Computed values

Formula, Symmetry, Theory, Optical dielectric constant calculated with r2SCAN
Mg4TeSe3, R3m, r2SCAN, 4.48
tetragonal Zn₂SiSe₄, I-42m, r2SCAN, 6.12